Calculated properties

With r2SCAN+rVV10, we obtain for alpha-SnSe (Pnma, #62) (+4.5% shear deformation between [010] and [100]) (remark: without LO-TO splitting) an ω_max(Γ) of 194 cm-1.
With GFN1-xTB (tight binding), we obtain for trigonal Ga2AlBP4 (P3m1, #156) (biaxially strained by +1.5% in the (10-10) plane) (remark: without LO-TO splitting) an ω_max(Γ) of 629 cm-1.
Calculations on cubic TaPtIn (F-43m, #216) with DFT (PBEsol) (remark: without LO-TO splitting) yield an ω_max(Γ) of 188 cm-1.
With SevenNet-0 (machine-learned potential), we obtain for trigonal PtPd2 (P-3m1, #164) (biaxially strained by +1% in the (0001) plane) (remark: without LO-TO splitting) an ω_max(Γ) of 156 cm-1.
Calculations on tetragonal AlNbO4 (I-4m2, #119) (biaxially strained by +2% in the (001) plane) with r2SCAN meta-GGA (remark: without LO-TO splitting) yield an ω_max(Γ) of 657 cm-1.
Calculations on ZrSi2-type HfGe2 with r2SCAN meta-GGA (remark: without LO-TO splitting) yield an ω_max(Γ) of 238 cm-1.
Calculations on tetragonal RbAlSe2 (I4/mcm, #140) with r2SCAN meta-GGA (remark: without LO-TO splitting) yield an ω_max(Γ) of 406 cm-1.
Calculations on MgLaAg2Al (I-4m2) (on the lattice of MgLaCu2Al) with PET-OMat-S (machine-learned potential) (remark: without LO-TO splitting) yield an ω_max(Γ) of 319 cm-1.